DFT results

HISS predicts that an As dangling bond (backed by two Ga and one In) with added H near the interface of Al2O3 on In0.5Ga0.5As(110) (0.6 Å into the In0.5Ga0.5As from interface 1, the upper (110) face of In0.5Ga0.5As against Al2O3) (remark: one site in one model; a lower structure may be missing; includes a wider rearrangement of the stack; the carrier is trapped on other atoms nearby; the same calculation in HSE06 missed its lab check) has a (+2/+1) charge transition level above the VBM of In0.5Ga0.5As of 0.00 eV.
HISS gives an In vacancy near the pseudomorphic In0.5Ga0.5As/InP(001) interface (interface 1, 3.7 Å into InP, 4×P coordination) (remark: one site in one model; a metastable level in HSE06; the same calculation in HSE06 missed its lab check) a (-2/-3) charge transition level above the VBM of In0.5Ga0.5As of 0.75 eV.